Simulation summary

compound; system; theory; remark; result
Mo(CO)(NO)* → Mo(NO)* + CO* on Mo(110); -; harmonic transition-state theory on rev-vdW-DF2; this method missed its lab check on barriers; "log10 of the forward rate constant in s⁻¹ at 200 °C -0.6; log10 of the forward rate constant in s⁻¹ at 300 °C 1.7; log10 of the forward rate constant in s⁻¹ at 400 °C 3.3"
conversion of surface-bound cyclo[C(CHC)CCHCHCH] to cyclo[C(CHC)CCCHCH] by O adatoms, with OH* as co-product, on Ru(0001); -; harmonic transition-state theory on r2SCAN+rVV10//rev-vdW-DF2; the same calculation in rev-vdW-DF2 missed its lab check on barriers; "log10 of the forward reaction rate per site in s⁻¹ at unit coverages and 200 °C -4.7; log10 of the forward reaction rate per site in s⁻¹ at unit coverages and 300 °C -1.7; log10 of the forward reaction rate per site in s⁻¹ at unit coverages and 400 °C 0.5; log10(k_rev/s⁻¹) at 300 °C, per site at unit coverages 4.5"
dissociation of adsorbed CH3C(C)CH2 into adsorbed CH3C(C)CH and H on Ir(111); -; harmonic transition-state theory on RPBE//rev-vdW-DF2; -; "log10 of the forward rate constant in s⁻¹ at 200 °C 6.5; log10 of the forward rate constant in s⁻¹ at 300 °C 7.7; log10 of the forward rate constant in s⁻¹ at 400 °C 8.5; log10(k_rev/s⁻¹) at 300 °C, per site at unit coverages 7.4"
the reaction Rh(cod)(Cp)* + H* → Rh(cod)* + CpH* on Rh(111); cod: 1,5-cyclooctadiene; harmonic transition-state theory on r2SCAN+rVV10//rev-vdW-DF2; "the same calculation in rev-vdW-DF2 missed its lab check on barriers; the path may rise further; only an estimate, as no saddle converged; the slab's lower magnetic state isn't used"; "log10 of the forward reaction rate per site in s⁻¹ at unit coverages and 200 °C 1.6; log10 of the forward reaction rate per site in s⁻¹ at unit coverages and 300 °C 3.6; log10 of the forward reaction rate per site in s⁻¹ at unit coverages and 400 °C 4.9; log10(k_rev/s⁻¹) at 300 °C, per site at unit coverages -8.4"
the reaction SiCl3F* → SiCl3* + F* on Si-terminated C49-TiSi2(021) (axes a < c < b); -; harmonic transition-state theory on RPBE//rev-vdW-DF2; "DFT didn't follow the whole path; the reactant is unbound in this method, so this means little"; "log10 of the forward rate constant in s⁻¹ at 200 °C 3.0; log10 of the forward rate constant in s⁻¹ at 300 °C 4.5; log10 of the forward rate constant in s⁻¹ at 400 °C 5.7"